Simulation summary

r2SCAN+rVV10 gives the reaction C3H9OSi* + H* → C3H10OSi at a full inhibitor layer of chlorotrimethylsilane (bound by SiMe3Cl + H* → SiC3H9* + HCl; 2.5 per nm²) on amorphous HfO2 with 6.7 OH per nm² (1.19 nm² cell) (remark: one patch of a glass that a learned potential made) a Bader charge of the reacting Hf atom at the transition state of 2.73 e and a Bader charge of the reacting H atom at the transition state of 0.64 e.